Calculated properties

(1 1 1)-oriented cubic Y6Al2N surface [Fm-3m, no. 225] | r²SCAN+rVV10 | electron work function: 3.6 eV
(0 0 1)-oriented tetragonal MgZrBi surface [P4/nmm, no. 129] | r2SCAN | electron work function: 4.0 eV
(1 0 2)-oriented orthorhombic Hf2Ir surface [Pnma, no. 62] | r2SCAN | electron work function: 3.3 eV
(0001)-oriented trigonal TaGeSi surface [P3212, no. 153] | r2SCAN | electron work function: 4.4 eV
(10-11)-oriented hexagonal Zr3Ti2Ge3 surface [P63/mcm, no. 193] | r2SCAN | electron work function: 3.4 eV
(2 1 0)-oriented orthorhombic NbFeP surface [Pnma, no. 62], NM calculation | r2SCAN | electron work function: 4.3 eV
MgZr2Be2 [P4/mbm], (110) surface | r2SCAN | electron work function: 3.7 eV
LaHf2N3 [P-3m1], (10-12) surface | r2SCAN | electron work function: 1.9 eV
ThB2C [R-3m], (01-12) surface | PBEsol | electron work function: 3.2 eV
(1 1 0)-oriented monoclinic Ti4TaIr surface [C2/m, no. 12] | r2SCAN | electron work function: 3.5 eV
(21-31)-oriented rhombohedral La2IrCu3 surface [R-3m, no. 166] | r2SCAN | electron work function: 2.7 eV
(1 0 0)-oriented monoclinic TaSe3 surface [P21/m, no. 11] | rev-vdW-DF2 | electron work function: 5.6 eV